{"compound": "a single H adatom on Al(100)", "method": "r2SCAN+rVV10", "remark": "this method missed its lab check on barriers", "activation energy for adatom hopping along the easiest direction [eV]": 0.264}
{"compound": "a single Ta adatom on bare NiAl(110)", "method": "r2SCAN+rVV10", "remark": "this method missed its lab check on barriers", "activation energy for adatom hopping along the easiest direction [eV]": 0.935, "second-lowest directional hopping barrier for surface diffusion [eV]": 1.056}